When Sn2In3AlMn6Zr in P-6m2 is calculated with BEEF-vdW, the net spin moment is 1.22 Bohr magnetons per atom.